First-principles data

r2SCAN+rVV10 gives Be₂MnP₂ (space group Ibam, no. 72) an enthalpy of formation of -0.34 eV/atom.
r2SCAN+U gives F₆Mn₂V (space group C2/m, no. 12) an enthalpy of formation of -2.94 eV/atom.
DFT-HSE06 gives Li5MgSnBi (space group R3m) an enthalpy of formation of -0.51 eV/atom.
DFT-HSE06 predicts that CsNaTiO3 (space group Cmcm) has an enthalpy of formation of -2.49 eV/atom.